| Compound | Symmetry | Theory | Result |
|---|---|---|---|
| Pt3S2Br2 | Immm | HSE06+D3 | volume 20.9 Å³ per atom |
| LaOI | P4/nmm | r2SCAN+D4 | exfoliation energy 12.1 meV/Å²; depth of a free layer's highest filled level below the vacuum's 6.89 eV; net moment of a free layer 0 μB per nm²; calculated excess of a free layer's least direct gap over its band gap 0.00 eV; calculated excess of a free layer's band gap over the crystal's 0.15 eV |
| Mn2GeAs3 | Cc | r2SCAN meta-GGA | volume 23.7 Å³ per atom |
| AgPb2BS4 | Amm2 | HSE06 hybrid DFT | calculated band gap 1.91 eV |